Calculated properties

According to PBEsol on HSE06 geometries, the complex formed by a vacancy on the O sublattice and a vacancy on the Zr sublattice in monoclinic ZrO₂ (charge -1, spin 1/2, on the O site with 3 Zr at a mean 2.09 Å, about C1 symmetry, nucleus: Zr with 7 O at 2.02 to 2.29 Å, 2.15 Å from the atom with the most spin) (remark: this charge is never the stable one; the isotropic part is numerically unsure by about 3 MHz; the isotropic part lacks core polarization) has an isotropic ⁹¹Zr HFCC of 11.4 MHz.